DFT results

[DFT (r2SCAN)] Ta4Au2C3 (P-3m1): formation enthalpy = -0.6 eV per atom
[DFT (r2SCAN)] Co3Ir8Ge4 (P4/mmm): formation enthalpy = -0.1 eV per atom
[DFT (r2SCAN)] Na7Be8MnSiO4(AsO4)7 (P1): volumetric mass density = 3.39 g/cc, energy relative to the most stable decomposition products = 18 meV/atom, atomization energy per atom = 4.95 eV per atom
[DFT (r2SCAN)] Ta3N2 (R-3c): volumetric mass density = 15.45 g/cc, energy relative to the most stable decomposition products = 101 meV/atom, atomization energy per atom = 7.75 eV per atom, DOS at the Fermi level = 0.45 per eV per atom